First-principles data

CaSn2Te3 (calcium tin telluride) (P-3m1), temperature: 300, doping: 20; scattering in proportion to the density of states in r²SCAN; Seebeck coefficient with 10²⁰ electrons per cm³ at 300 K, with scattering in proportion to the density of states -14 μV/K; Seebeck coefficient with 10²⁰ holes per cm³ at 300 K, with scattering in proportion to the density of states -1 μV/K